Simulation summary

| Formula | System | Method | Remark | Surface stress along the cell's 6.69 Å edge (positive if tensile) [N/m] | Surface stress perpendicular to the cell's 6.69 Å edge (positive if tensile) [N/m] | Magnitude of the shear surface stress along the cell's 6.69 Å edge [N/m] |
|---|---|---|---|---|---|---|
| vacuum-separated HfO2 (-111) slab containing 5 cation layers and constructed from the monoclinic structure (space group P21/c) | with 3 H2O taken up on each face per 44 Å² cell | r2SCAN+rVV10 | not checked against measurements | 1.14 | 1.16 | 0.01 |